Sr3Pb2Nb4O15 (P3m1)
functional: MACE-MPA-0 (machine-learned potential)
ω_max(Γ) of the simulation cell: 817.3 cm-1

hafnium molybdenum tungsten oxide Hf₂MoWO₁₀ (Pm)
functional: PET-MAD-S 1.6 (machine-learned potential)
ω_max(Γ) of the simulation cell: 1006 cm-1
HfWO₅–HfMoO₅ mixing energy (Pm endmembers as reference): 2.156 meV atom⁻¹

La6In2GaGe (F222)
functional: PET-MAD-S 1.6 (machine-learned potential)
ω_max(Γ) of the simulation cell: 158.4 cm-1

potassium thallium silver hydride KTl₂AgH₄ (Imm2)
functional: PET-MAD-S 1.6 (machine-learned potential)
ω_max(Γ) of the simulation cell: 1250 cm-1